Simulation summary

When NbMo2W (Ama2) is calculated with HSE12, the volume per atom is 16.2 Å³ per atom.
When rhombohedral Sc₂IrNi₃ (#166) is calculated with WC, the electronic DOS in a window of about ±0.2 eV centered on the Fermi energy is 0.963 states/eV per atom.
When triclinic ordered BaSrTiTe₃.₅Se₀.₅ (#1) is calculated with r2SCAN (remark: doubtful: the cell and its end members may not have kept one structure), the ΔH_mix relative to BaSrTiSe₄ (P21/m) and BaSrTiTe₄ (P21/m) is -2.101 meV atom⁻¹.
When tetragonal PdZn₂ (#123) is calculated with PET-MAD-S 1.6 (machine-learned potential), the bulk modulus K is 94 GPa.
We ran PBEsol+DMFT on LaSc2Ni (P4/mmm) and found that its largest long-lived d-shell local moment in the paramagnetic state is 0.076 μB, its largest instantaneous d-shell moment m_inst is 1.025 μB and its QP mass enhancement is 1.055.
When La6Cu2SiGeSe14 (P3) (-2.4% uniaxial strain along [1-100]) is calculated with r2SCAN, the frequency of the lowest Γ-point optical mode (negative values denote imaginary frequencies) is 41.00 cm^-1.
When tetragonal BaWS₄ (#88) is calculated with PBE0+SOC, the elastic tensor component C33 is 38.28 GPa, the elastic tensor component C44 is 8.56 GPa, the ν_VRH is 0.407, the polycrystalline longitudinal elastic wave velocity v_l is 2.956 km/s, the transverse elastic wave velocity in the polycrystal is 1.170 km/s and the elastic Debye temperature θ_D is 128.6 K.
We ran LDA on Ba2PdH4 (I4/mmm) and found that its computed minimum vertical band gap is 1.595 eV.
When Hg4S2SeTe (Amm2) is calculated with PBEsol, the bulk modulus K is 52 GPa.
We ran r2SCAN on Ca3AlGa2Si2NbO14 (C2) and found that its a-axis lattice constant is 13.99 Å, its b is 8.062 Å, its c is 4.956 Å, its crystallographic density D_x is 3.920 g/cm3, its nearest-neighbor distance averaged over all atoms is 1.806 Å and its conventional unit cell angle β is 90.47 °.
We ran DD-r²SCANH on monoclinic ordered Ba₀.₅Sr₀.₅SnSe₂ (#10) and found that its computed minimum vertical band gap is 1.825 eV.
When Zn3NCl2I (Pm) is calculated with r2SCAN, the crystallographic density D_x is 4.359 g/cm3, the nearest-neighbor distance averaged over all atoms is 2.152 Å, the a-axis lattice constant is 6.158 Å, the b is 3.648 Å, the c is 6.921 Å and the conventional unit cell angle β is 91.52 °.
When rhombohedral Y₂In₂S (#166) is calculated with r2SCAN, the electronic DOS in a window of about ±0.2 eV centered on the Fermi energy is 0.582 states/eV per atom.
When tetragonal Ba₂ScO₃F (#129) (lattice fixed to that of Ba₂YO₃F) is calculated with r2SCAN, the computed minimum vertical band gap is 4.369 eV.
We ran HSEsol on tetragonal BaRu₂Sb₂ (#139) and found that its electronic DOS in a window of about ±0.2 eV centered on the Fermi energy is 0.226 states/eV per atom.
When Sc2InBN4 (Pm) is calculated with WC, the electron effective mass m* is 0.20 m_e.
When MgZnO2 (R3m) (+1% biaxial strain in the (0001) plane) is calculated with PBEsol, the frequency of the lowest Γ-point optical mode (negative values denote imaginary frequencies) is 119.4 cm^-1, the average lattice thermal conductivity at room temperature is 39.96 W/m-K, the phonon thermal conductivity κ_ph in the plane normal to c at room temperature is 45.94 W/m-K, the lattice contribution to the c-axis thermal conductivity at room temperature is 28.00 W/m-K and the average lattice thermal conductivity of the isotopically pure crystal at room temperature is 43.29 W/m-K.
We ran GLLB-SC on trigonal ZrSnC₂ (#156) and found that its computed minimum vertical band gap is 2.846 eV.
We ran PBEsol on trigonal YPd₂AlGa₂ (#164) (lattice fixed to that of YPd₂ZnGa₂) and found that its e-ph resistivity at room temperature (I ∥ ab) is 27.45 μΩ cm, its c-axis electron-phonon resistivity at room temperature is 37.66 μΩ cm, its electron-phonon interaction constant lambda is 0.689 and its electronic MFP λ_e (T = 300 K) is 4.197 nm.
We ran N12 on tetragonal Pt₃RhCu₂Al₆ (#107) (ε_biax = -1% in the (001) plane) and found that its computed band-gap energy is 0.00 eV.
We ran AM05 on triclinic ordered Zr₀.₅Ti₀.₅Se₂ (#2) (remark: doubtful: it includes the strain energy of another functional's geometry) and found that its ΔH_mix relative to ZrSe₂ (P21/m) and TiSe₂ (P21/m) is 11.65 meV atom⁻¹.
We ran HSE12s on tetragonal Fr₃LuF₆ (#87) and found that its computed band-gap energy is 7.79 eV.
When Co5Al2 (R-3m) is calculated with PBEsol, the elastic tensor component C13 is 105.2 GPa, the elastic tensor component C33 is 383.1 GPa, the elastic tensor component C44 is 62.50 GPa, the highest spin magnetic moment among all atomic sites is 1.673 μB, the ν_VRH is 0.350 and the polycrystalline longitudinal elastic wave velocity v_l is 6.209 km/s.
When tetragonal YRhCoP₂ (#119) is calculated with HSE06 (remark: not the ground state), the electronic DOS in a window of about ±0.2 eV centered on the Fermi energy is 0.202 states/eV per atom, the spin polarization around the Fermi energy is 17.28 %, the shear modulus (VRH average) is 95.07 GPa, the Young's modulus (Voigt–Reuss–Hill average) is 236.7 GPa, the elastic tensor component C11 is 279.0 GPa and the elastic tensor component C12 is 74.78 GPa.
When trigonal YSc₄GaN₆ (#164) is calculated with PBEsol (remark: doubtful: the gap is so narrow that the bands may be crossed or inverted), the computed band-gap energy is 0.14 eV.
We ran HSE06 on LaCo2Ga2B (P4/mmm) and found that its electronic DOS in a window of about ±0.2 eV centered on the Fermi energy is 0.269 states/eV per atom, its spin polarization around the Fermi energy is 61.97 %, its shear modulus (VRH average) is 82.56 GPa, its Young's modulus (Voigt–Reuss–Hill average) is 200.1 GPa, its elastic tensor component C11 is 247.3 GPa and its elastic tensor component C12 is 65.09 GPa.
When trigonal PtPd₂ (#164) is calculated with r2SCAN, the volume per atom is 15.0 Å³ per atom.
When BaSb2Bi (C2/m) is calculated with r2SCAN, the volume per atom is 37.5 Å³ per atom.
We ran PET-OMat-S (machine-learned potential) on SrCaNi2Zn (Imm2) (on the lattice of SrCaPd2Zn) (remark: without LO-TO splitting) and found that its top zone-centre optical mode is 212 cm^-1.
We ran PBEsol on rhombohedral LiNO₃ (#155) and found that its computed band-gap energy is 2.82 eV.
When rhombohedral La₄Sc (#166) (external pressure of 2 GPa) is calculated with PET-MAD-S 1.6 (machine-learned potential) (remark: without LO-TO splitting), the top zone-centre optical mode is 141 cm^-1.
We ran LDA on orthorhombic KHO (#36) and found that its computed band-gap energy is 3.65 eV.